Calculated properties

r²SCAN ΔSCF predicts that a Ga atom (neighbours O at 1.86, 1.87, 1.96 and 2.18 Å; H at 1.55 Å; nearest metal Ga at 2.77 Å; 1.55 Å from the defect) at interstitial H (charge -1; as H on metal; nearest metals Ga at 1.6 Å, Ga at 2.1 Å, Ga at 2.5 Å, Ga at 3.0 Å and Ga at 3.7 Å) in amorphous Ga-Zn oxide (Ga:Zn = 5:1) (remark: not checked against measurements; a learned potential made the glass; usually not the lowest form at this charge; includes a lasting rearrangement of the glass; without the cell's charged background, about 0.2 eV higher per unit of positive charge) has a core-level Ga 2p binding-energy shift (relative to its element's mean in the defect-free film) of -0.44 eV.
r²SCAN ΔSCF predicts that a Ga atom (with a share of the trapped electrons; neighbours O at 1.93, 1.94 and 2.18 Å; nearest metal Ga at 2.45 Å; 2.33 Å from the defect) at an O vacancy (charge 0; the missing O was bonded to 3 Ga; nearest metals Ga at 2.1 Å, Ga at 2.1 Å, Ga at 2.3 Å, Ga at 3.0 Å and Ga at 3.2 Å) in amorphous Ga2O3 (remark: not checked against measurements; a learned potential made the glass) has a core-level Ga 2p binding-energy shift (relative to its element's mean in the defect-free film) of 0.01 eV.
LAK ΔSCF on r²SCAN geometries gives a Ga atom (neighbours O at 1.84, 1.85, 1.86 and 1.88 Å; nearest metal Ga at 3.16 Å; 2.27 Å from the defect) at an O vacancy (charge +2; the missing O was bonded to 1 In and 2 Ga; nearest metals Ga at 1.9 Å, In at 2.2 Å, Ga at 2.3 Å, Ga at 3.2 Å and Ga at 3.3 Å) in a-In-Ga-O (cation ratio In:Ga = 1:5) (remark: not checked against measurements; a learned potential made the glass; without the cell's charged background, about 0.2 eV higher per unit of positive charge) a core-level Ga 2p binding-energy shift (relative to its element's mean in the defect-free film) of 0.60 eV.
HSE06 ΔSCF on r²SCAN geometries predicts that a Ga atom (neighbours O at 1.81, 1.84, 1.87 and 1.89 Å; nearest metal Ga at 2.92 Å; 2.33 Å from the defect) at an O vacancy (charge +2; the missing O was bonded to 1 In, 2 Ga and 1 Zn; nearest metals Zn at 2.2 Å, Ga at 2.3 Å, Ga at 2.3 Å, In at 2.5 Å and Ga at 3.3 Å) in amorphous In-Ga-Zn oxide (In:Ga:Zn = 2:3:1) (remark: not checked against measurements; a learned potential made the glass; includes a lasting rearrangement of the glass; without the cell's charged background, about 0.2 eV higher per unit of positive charge) has a core-level Ga 2p binding-energy shift (relative to its element's mean in the defect-free film) of 0.88 eV.
HSE06 ΔSCF gives a Ga atom (bonded to 1 H at 1.82 Å and 4 N at 1.97 to 2.03 Å; bonded to the added H; 1.6 Å into the GaN from the interface at the N face (000-1) of GaN) at interstitial H (charge -1; 2.3 Å into the GaN from the interface at the N face (000-1) of GaN) in a stack of commensurately strained Al0.25Ga0.75N on (0001) GaN (remark: atoms' shifts narrowly missed their lab check; one small model of the interface; the alloy is an ordered stand-in) a core-level Ga 2p binding-energy shift (relative to the mean line inside the GaN without the defect) of -0.74 eV.
HSE06 ΔSCF on r²SCAN geometries predicts that a Ga atom (with a share of the trapped electrons; neighbours O at 1.85, 1.89 and 2.02 Å; nearest metal In at 2.63 Å; 1.53 Å from the defect) at an O vacancy (charge 0; the missing O was bonded to 1 In and 2 Ga; nearest metals Ga at 1.5 Å, In at 1.9 Å, Ga at 2.2 Å, Ga at 3.4 Å and Ga at 3.5 Å) in amorphous mixed oxide of indium, gallium and zinc in the atomic proportions 3:2:1 (remark: not checked against measurements; a learned potential made the glass) has a core-level Ga 2p binding-energy shift (relative to its element's mean in the defect-free film) of -0.64 eV.
HSE06 ΔSCF on r²SCAN geometries predicts that a Ga atom (neighbours O at 1.81, 1.82, 1.84 and 1.92 Å; nearest metal Ga at 2.91 Å; 2.51 Å from the defect) at interstitial H (charge +1; as a hydroxyl; nearest metals Ga at 2.5 Å, In at 2.6 Å, Ga at 2.7 Å, Ga at 2.8 Å and In at 3.2 Å) in a-In-Ga-O (cation ratio In:Ga = 1:2) (remark: not checked against measurements; a learned potential made the glass; without the cell's charged background, about 0.2 eV higher per unit of positive charge) has a core-level Ga 2p binding-energy shift (relative to its element's mean in the defect-free film) of 0.39 eV.
HSE06 ΔSCF on r²SCAN geometries predicts that a Ga atom (neighbours O at 1.83, 1.83, 1.90 and 1.92 Å; nearest metal In at 3.22 Å; 2.23 Å from the defect) at interstitial H (charge +1; as a hydroxyl; nearest metals Ga at 2.2 Å, Ga at 2.5 Å, In at 2.7 Å, In at 2.8 Å and Ga at 2.8 Å) in amorphous In-Ga oxide (In:Ga = 2:1) (remark: not checked against measurements; a learned potential made the glass; without the cell's charged background, about 0.2 eV higher per unit of positive charge) has a core-level Ga 2p binding-energy shift (relative to its element's mean in the defect-free film) of 0.27 eV.
r²SCAN ΔSCF predicts that a Ga atom (neighbours O at 1.88, 1.88, 1.94, 1.96 and 2.10 Å; nearest metal Zn at 2.73 Å; 2.7 Å from the defect) at interstitial H (charge +1; as a hydroxyl; nearest metals Zn at 2.3 Å, Zn at 2.5 Å, Ga at 2.7 Å, Ga at 3.0 Å and In at 3.0 Å) in amorphous InGaZnO4 (cooled at 270 K/ps) (remark: not checked against measurements; a learned potential made the glass; without the cell's charged background, about 0.2 eV higher per unit of positive charge) has a core-level Ga 2p binding-energy shift (relative to its element's mean in the defect-free film) of 0.49 eV.
r²SCAN ΔSCF on HSE06 geometries predicts that a Ga atom (bonded to 3 N at 1.96 to 2.09 Å and 1 Ga at 2.65 Å; 1.8 Å from the defect's centre; 6.2 Å into the GaN from the interface at the Ga face (0001) of GaN) at an N vacancy (charge -1; 6.0 Å into the GaN from the interface at the N face (000-1) of GaN) in a stack of Si3N4 on the polar faces of GaN (remark: atoms' shifts narrowly missed their lab check; one small model of the interface) has a core-level Ga 2p binding-energy shift (relative to the mean line inside the GaN without the defect) of -0.80 eV.
HSE06 ΔSCF gives a Ga atom (bonded to 4 O at 1.81 to 1.87 Å; 3.4 Å from the defect's centre; 0.2 Å into the amorphous In3GaZn2O8 from the interface) at an O vacancy with added NH (charge +3; spin moment 1 μB; 1.0 Å into the amorphous In3GaZn2O8 from the interface) in a stack of a-Al2O3-coated a-In3GaZn2O8 (remark: atoms' shifts narrowly missed their lab check; one small model of the interface; the mean of any spin-split line; includes a wider rearrangement of the stack; atoms move off their sites) a core-level Ga 2p binding-energy shift (relative to the mean line inside the amorphous In3GaZn2O8 without the defect) of 0.63 eV.
r²SCAN ΔSCF gives a metal with a share of the trapped electrons at interstitial H (charge -1; with two electrons trapped on metals) in a-Ga-Zn-O (cation ratio Ga:Zn = 1:2) (remark: not checked against measurements; a learned potential made the glass; without the cell's charged background, about 0.2 eV higher per unit of positive charge; some sites may ionize in a larger cell; some sites aren't minima in HSE06; most sites include a lasting rearrangement of the glass; most sites are probably less stable than at charge +1) a core-level Ga 2p binding-energy shift (relative to its element's mean in the defect-free film, mean over 18 sites where that is Ga) of -0.68 eV, a core-level Ga 2p binding-energy shift (relative to its element's mean in the defect-free film, lowest of 18 sites where that is Ga) of -1.26 eV and a core-level Ga 2p binding-energy shift (relative to its element's mean in the defect-free film, highest of 18 sites where that is Ga) of 0.09 eV.
LAK ΔSCF on r²SCAN geometries predicts that a Ga atom (with a share of the trapped electrons; neighbours O at 1.85, 1.87 and 1.96 Å; nearest metal In at 2.70 Å; 1.87 Å from the defect) at an O vacancy holding one H (charge -1; as H on metal; the missing O was bonded to 3 In and 1 Ga; nearest metals In at 1.8 Å, Ga at 1.9 Å, In at 2.4 Å, In at 2.8 Å and In at 3.4 Å) in amorphous mixed oxide of indium, gallium and zinc in the atomic proportions 10:1:1 (remark: not checked against measurements; a learned potential made the glass; it may ionize in a larger cell; metals trap two of the electrons, and in HSE06 such forms are almost never as stable as charge +1; without the cell's charged background, about 0.2 eV higher per unit of positive charge) has a core-level Ga 2p binding-energy shift (relative to its element's mean in the defect-free film) of -0.58 eV.
LAK ΔSCF on r²SCAN geometries gives a Ga atom (neighbours O at 1.91, 1.94, 1.97, 1.97 and 1.99 Å; nearest metal Zn at 3.00 Å) in amorphous mixed oxide of indium, gallium and zinc in the atomic proportions 4:1:1 (defect-free, quenched sample 5) (remark: not checked against measurements; a learned potential made the glass) a core-level Ga 2p binding-energy shift (relative to its element's mean in the defect-free film) of 0.20 eV.
HSE06 ΔSCF on r²SCAN geometries predicts that a Ga atom (neighbours O at 1.82, 1.85, 1.86 and 1.86 Å; nearest metal Ga at 2.94 Å; 3.04 Å from the defect) at interstitial H (charge +1; as a hydroxyl; nearest metals Zn at 2.4 Å, Zn at 2.5 Å, Ga at 2.6 Å, Zn at 2.7 Å and Ga at 3.0 Å) in amorphous Ga-Zn oxide (Ga:Zn = 2:1) (remark: not checked against measurements; a learned potential made the glass; includes a lasting rearrangement of the glass; without the cell's charged background, about 0.2 eV higher per unit of positive charge) has a core-level Ga 2p binding-energy shift (relative to its element's mean in the defect-free film) of -0.24 eV.
HSE06 ΔSCF on r²SCAN geometries predicts that a Ga atom (neighbours O at 1.88, 1.91, 1.98 and 1.99 Å; H at 1.69 Å; nearest metal Ga at 2.89 Å; 1.69 Å from the defect) at an O vacancy with one H 4.3 Å away (charge -1; as H on metal; the missing O was bonded to 1 In and 2 Ga; the metals nearest to the vacant site are Ga at 1.6 Å, Ga at 1.7 Å, In at 1.8 Å, Ga at 2.7 Å and Ga at 4.2 Å) in a-In-Ga-O (cation ratio In:Ga = 1:1) (remark: not checked against measurements; a learned potential made the glass; metals trap two of the electrons, and in HSE06 such forms are almost never as stable as charge +1; without the cell's charged background, about 0.2 eV higher per unit of positive charge) has a core-level Ga 2p binding-energy shift (relative to its element's mean in the defect-free film) of -0.04 eV.
r²SCAN ΔSCF gives a gallium–titanium defect pair (Ga_Si–Ti_Si) in 4H-SiC [P63mc] (4H polytype, charge -1, on the Si site with 4 C at 1.89 to 1.90 Å and the Si site with 4 C at 1.88 to 1.89 Å, atom: Ga with 4 C at 2.00 to 2.01 Å, part of the defect) (remark: such values missed their lab check, which had only other elements) a core-level Ga 2p binding-energy shift (relative to Ga on Si's site at charge -1) of 0.09 eV, an initial-state part of the Ga 2p shift (relative to Ga on Si's site at charge -1) of 0.12 eV and a final-state (screening) part of the Ga 2p shift (relative to Ga on Si's site at charge -1) of -0.03 eV.
PBEsol ΔSCF on r²SCAN geometries gives a boron–gallium defect pair (B_Al–Ga_Al) in wurtzite AlN [P63mc] (charge 0, atom: Ga with 4 N at 1.92 to 1.99 Å, part of the defect) (remark: such values missed their lab check, which had only other elements) a core-level Ga 2p binding-energy shift (relative to Ga on Al's site at charge 0) of 0.00 eV.
HSE06 ΔSCF on r²SCAN geometries gives a Ga atom (neighbours O at 1.88, 1.90, 1.98, 1.99 and 2.08 Å; nearest metal Ga at 2.95 Å; 2.54 Å from the defect) at interstitial H (charge +1; as a hydroxyl; nearest metals Ga at 2.5 Å, Ga at 2.5 Å, Ga at 3.3 Å, Zn at 3.4 Å and Ga at 3.5 Å) in amorphous mixed oxide of indium, gallium and zinc in the atomic proportions 1:3:2 (remark: not checked against measurements; a learned potential made the glass; without the cell's charged background, about 0.2 eV higher per unit of positive charge) a core-level Ga 2p binding-energy shift (relative to its element's mean in the defect-free film) of 0.77 eV.
r²SCAN ΔSCF on HSE06 geometries predicts that a Ga atom (bonded to 3 N at 1.87 to 1.88 Å; 0.0 Å from the defect's centre; 1.2 Å into the GaN from the interface at the Ga face (0001) of GaN) at a Ga dangling bond (backed by three N) (charge +1; 1.2 Å into the GaN from the interface at the Ga face (0001) of GaN) in a stack of HfO2/GaN(0001) (remark: atoms' shifts narrowly missed their lab check; one small model of the interface) has a core-level Ga 2p binding-energy shift (relative to the same atom without the defect) of 1.47 eV.
HSE06 ΔSCF predicts that a Ga atom (bonded to 4 O at 1.81 to 1.89 Å; 1.8 Å from the defect's centre; 4.4 Å into the amorphous InGaZnO4 from the interface) at a Ga vacancy with added 3 H (charge 0; 3.0 Å into the amorphous InGaZnO4 from the interface) in a stack of a-SiO2-coated a-InGaZnO4 (remark: atoms' shifts narrowly missed their lab check; one small model of the interface; includes a wider rearrangement of the stack; an unsure alignment; atoms move off their sites) has a core-level Ga 2p binding-energy shift (relative to the same atom without the defect) of 0.39 eV.
HSE06 ΔSCF on r²SCAN geometries predicts that a Ga atom (neighbours O at 1.83, 1.85 and 1.87 Å; H at 1.63 Å; nearest metal Zn at 2.97 Å; 1.63 Å from the defect) at an O vacancy holding two H (charge 0; as two H on metals; the missing O was bonded to 1 In, 1 Ga and 2 Zn; nearest metals Ga at 1.8 Å, Zn at 2.1 Å, In at 2.4 Å, Zn at 2.6 Å and Ga at 3.3 Å) in amorphous In-Ga-Zn oxide (In:Ga:Zn = 1:1:4) (remark: not checked against measurements; a learned potential made the glass) has a core-level Ga 2p binding-energy shift (relative to its element's mean in the defect-free film) of 0.34 eV.
PBEsol ΔSCF on HSE06 geometries gives a Ga atom (bonded to 1 N at 1.78 Å and 2 O at 1.78 to 1.79 Å; bonded to the added N; 0.8 Å into the amorphous InGaZnO4 from the interface) at an O vacancy with 2 N in place of 2 O beside it (charge 0; 0.6 Å into the amorphous InGaZnO4 from the interface) in a stack of a-Al2O3-coated a-InGaZnO4 (remark: atoms' shifts narrowly missed their lab check; one small model of the interface; includes a wider rearrangement of the stack) a core-level Ga 2p binding-energy shift (relative to the mean line inside the amorphous InGaZnO4 without the defect) of 0.17 eV, an initial-state part of the Ga 2p shift (relative to the mean line inside the amorphous InGaZnO4 without the defect) of 0.34 eV and a final-state (screening) part of the Ga 2p shift (relative to the mean line inside the amorphous InGaZnO4 without the defect) of -0.17 eV.
r²SCAN ΔSCF predicts that a Ga atom (neighbours O at 1.81, 1.83, 1.88 and 1.98 Å; nearest metal In at 2.99 Å; 2.44 Å from the defect) at interstitial H (charge +1; as a hydroxyl; nearest metals Ga at 2.4 Å, Zn at 2.6 Å, Zn at 2.7 Å, In at 2.7 Å and Ga at 3.0 Å) in amorphous mixed oxide of indium, gallium and zinc in the atomic proportions 2:1:3 (remark: not checked against measurements; a learned potential made the glass; without the cell's charged background, about 0.2 eV higher per unit of positive charge) has a core-level Ga 2p binding-energy shift (relative to its element's mean in the defect-free film) of 0.25 eV.